First-principles data

| compound | system | method | remark | shortest tantalum-silicon distance [Å] | shortest tantalum-titanium distance [Å] | Ta solute Bader net charge [e] | Δδn (normal expansion, relative to clean GB) [Å] |
|---|---|---|---|---|---|---|---|
| substitutional Ta on Ti sites at the (113) twin boundary in C54 TiSi₂ | 1.4 solutes/nm², a < b < c setting | r2SCAN meta-GGA | the solute's site lies off the boundary plane | 2.50 | 3.15 | 0.86 | 0.01 |